DFT results

| Formula | System | Method | Remark | Result |
|---|---|---|---|---|
| gaseous Se(vinyl)2 | name: divinylselenium | r2SCAN-D4//ωB97X-D3(BJ) | not checked against measurements; the ion is at best metastable | electron affinity E(optimized neutral) − E(optimized anion) -0.47 eV; vertical detachment energy of the anion 1.10 eV |
| gaseous Ir(dmae)2 | name: bis(2-dimethylaminoethoxo)iridium | ωB97M-V//ωB97X-D3(BJ) | not checked against measurements; more diffuse functions might bind the anion more; the ion is at best metastable | electron affinity E(optimized neutral) − E(optimized anion) -0.13 eV; vertical detachment energy of the anion 0.11 eV |
| gaseous CH2ICF2 | - | ωB97M-V//ωB97X-D3(BJ) | not checked against measurements | AEA (anion consists of loosely bound fragments) 3.54 eV |
| gaseous GeCl(OiPr) | name: chloro(isopropoxo)germanium | ωB97M-V//ωB97X-D3(BJ) | not checked against measurements | electron affinity E(optimized neutral) − E(optimized anion) 0.79 eV |
| gaseous Hf(NMe2)(OEt) | name: (dimethylamido)(ethoxo)hafnium | PBE0-D3(BJ)//ωB97X-D3(BJ) | not checked against measurements; more diffuse functions might bind the anion more | electron affinity E(optimized neutral) − E(optimized anion) 0.17 eV; vertical detachment energy of the anion 0.35 eV |
| gaseous Zr(OMe)3(SMe) | name: (methanethiolato)trimethoxozirconium | PBE0-D3(BJ)//ωB97X-D3(BJ) | not checked against measurements; the ion is at best metastable; a dipole-bound anion wouldn't show in this basis | electron affinity E(optimized neutral) − E(optimized anion) -0.09 eV |
| gaseous TiClBr | name: bromochlorotitanium | CCSD(T)//ωB97X-D3(BJ) | not checked against measurements; a ground state's spin is unsure; the ion may have a lower form | electron affinity E(optimized neutral) − E(optimized anion) 1.23 eV; vertical detachment energy of the anion 1.47 eV |
| gaseous HfH(NMe2)3 | name: tris(dimethylamido)hydridohafnium | ωB97M-V//ωB97X-D3(BJ) | not checked against measurements; more diffuse functions might bind the anion more; the ion is at best metastable | electron affinity E(optimized neutral) − E(optimized anion) -0.69 eV; vertical detachment energy of the anion 0.12 eV |
| gaseous RuOF3 | name: trifluorooxoruthenium | B2GP-PLYP-D3(BJ)//ωB97X-D3(BJ) | not checked against measurements; a ground state's spin is unsure | electron affinity E(optimized neutral) − E(optimized anion) 3.39 eV; vertical detachment energy of the anion 3.65 eV |
| gaseous Rh(O2CH) | name: (formato)rhodium | r2SCAN-D4//ωB97X-D3(BJ) | not checked against measurements; a ground state's spin is unsure | electron affinity E(optimized neutral) − E(optimized anion) 1.17 eV; vertical detachment energy of the anion 1.53 eV |
| gaseous AlF3(NHMe2) | name: (dimethylamine)trifluoroaluminium | r2SCAN-D4//ωB97X-D3(BJ) | not checked against measurements; the ion is at best metastable; a dipole-bound anion wouldn't show in this basis | AEA (anion consists of loosely bound fragments) -0.54 eV |
| gaseous Al(NEtMe)3 | name: tris(ethylmethylamido)aluminium | PBE0-D3(BJ)//ωB97X-D3(BJ) | not checked against measurements; the ion is at best metastable | electron affinity E(optimized neutral) − E(optimized anion) -0.08 eV; vertical detachment energy of the anion 0.99 eV |
| gaseous TiHF | name: fluorohydridotitanium | B2GP-PLYP-D3(BJ)//ωB97X-D3(BJ) | not checked against measurements; a ground state's spin is unsure | electron affinity E(optimized neutral) − E(optimized anion) 0.56 eV; vertical detachment energy of the anion 0.58 eV |
| gaseous ZnEtPh | name: ethyl(phenyl)zinc | r2SCAN-D4//ωB97X-D3(BJ) | not checked against measurements; the ion is at best metastable | electron affinity E(optimized neutral) − E(optimized anion) -0.14 eV; vertical detachment energy of the anion 0.67 eV |
| gaseous SiMe | name: methylsilicon | PBE0-D3(BJ)//ωB97X-D3(BJ) | this method's mean absolute error is over its lab check's limit | electron affinity E(optimized neutral) − E(optimized anion) 0.90 eV |
| gaseous SbClBr | name: bromochloroantimony | CCSD(T)//ωB97X-D3(BJ) | not checked against measurements; a ground state's spin is unsure | electron affinity E(optimized neutral) − E(optimized anion) 1.91 eV; vertical detachment energy of the anion 3.51 eV |
| gaseous ZnEt(OMe) | name: ethyl(methoxo)zinc | CCSD(T)//ωB97X-D3(BJ) | not checked against measurements; the ion is at best metastable | electron affinity E(optimized neutral) − E(optimized anion) -0.14 eV; vertical detachment energy of the anion 0.73 eV |
| gaseous MoH(CO)3 | name: tricarbonylhydridomolybdenum | ωB97M-V//ωB97X-D3(BJ) | not checked against measurements; unsure, as CCSD(T) disagrees | electron affinity E(optimized neutral) − E(optimized anion) 2.77 eV |
| gaseous SiMe2Et | name: ethyldimethylsilicon | PBE0-D3(BJ)//ωB97X-D3(BJ) | this method's mean absolute error is over its lab check's limit | electron affinity E(optimized neutral) − E(optimized anion) 0.77 eV |
| gaseous SiFClBrI | name: bromochlorofluoroiodosilane | B2GP-PLYP-D3(BJ)//ωB97X-D3(BJ) | not checked against measurements | electron affinity E(optimized neutral) − E(optimized anion) 1.20 eV; vertical detachment energy of the anion 2.71 eV |
| gaseous ZrF3(PH3) | name: trifluoro(phosphine)zirconium | ωB97M-V//ωB97X-D3(BJ) | not checked against measurements; a ground state's spin is unsure | electron affinity E(optimized neutral) − E(optimized anion) 0.58 eV |
| gaseous BMe2(StBu) | name: (tert-butanethiolato)dimethylborane | B2GP-PLYP-D3(BJ)//ωB97X-D3(BJ) | not checked against measurements; the ion is at best metastable | electron affinity E(optimized neutral) − E(optimized anion) -0.63 eV; vertical detachment energy of the anion 0.28 eV |
| gaseous SeH | name: selenium monohydride | PBE0-D3(BJ)//ωB97X-D3(BJ) | this method's mean absolute error is over its lab check's limit | electron affinity E(optimized neutral) − E(optimized anion) 2.09 eV |
| gaseous Zn(Me-amd)2 | name: bis(N,N'-dimethylacetamidinato)zinc | ωB97M-V//ωB97X-D3(BJ) | not checked against measurements; the ion is at best metastable | EA (adiabatic, to the rearranged anion) -0.43 eV; vertical detachment energy of the isomerized anion 1.30 eV |